First-principles data

Calculations on H interstitial near the GeO2–Ge(111) interface (z = 5.8 Å into a-GeO2 (z = 0 at interface 1), nearest bonded atoms 1 O at q = +1 and 1 O at q = -1) with HSE (remark: one site in one model; the H stays a proton, with its electrons on the stack's own atoms) yield a M_tot (spin) for charge state -1 of 0.00 μB, a shortest bond distance from the H atom, to a neighbouring O, charge state -1 of 0.975 angstrom and an intrinsic atomic orbital charge, H atom, q = -1 of 0.35 e.